Calculated properties

formula, symmetry, functional, remark, result
trigonal YSc₂S₃(101̄2) surface, P3̄m1, r2SCAN, -, surface energy 0.59 J/m^2
BaSrSi4O4N4, P1, G0W0 from r2SCAN, -, calculated difference between the direct and fundamental G0W0 band gaps without excitonic effects 0.00 eV
Tc3Co, P63/mmc, r2SCAN, the magnetic order is undecided, largest atom-resolved magnetic moment 0.93 μB; saturation magnetic polarisation Js 0.13 T; absolute spin polarisation at the Fermi level 44 %; energy of the lowest non-ferromagnetic order relative to the ferromagnetic state 1 meV per magnetic atom
chalcopyrite MgGeAs₂, -, r2SCAN, -, calculated Eg (direct) 1.22 eV
monoclinic MnCo₄Sn₆, Cm, r2SCAN, -, average volume per atom 18.2 Å³/atom
elpasolite Cs₂LiYBr₆, -, r2SCAN+rVV10, -, magnetic moment per atom 0.00 μB per atom
tetragonal ZrSnSb, P4/nmm, r2SCAN, -, density 7.64 g cm⁻³; energy relative to the most stable decomposition products 2 meV atom⁻¹; cohesive energy Ec 4.35 eV per atom; electronic DOS g(EF) 0.37 per eV per atom
tetragonal FeAl₅, I4/mcm, r2SCAN, -, bulk modulus B 96 GPa
rhombohedral Fe₅Ni₂(112̄0) surface, R3̄m, r2SCAN, -, surface energy 2.25 J/m^2
orthorhombic Ba₂GeSe, Cmcm, r2SCAN+rVV10, -, magnetic moment per atom 0.00 μB per atom
cubic Hg₂Ru₂O₇, Fd3̄m, r2SCAN, -, density 8.89 g cm⁻³; energy relative to the most stable decomposition products -59 meV atom⁻¹; cohesive energy Ec 3.90 eV per atom
tetragonal SrCa₂Ti₂O₇, I4/mmm, HSE06, -, calculated Eg (direct) 3.76 eV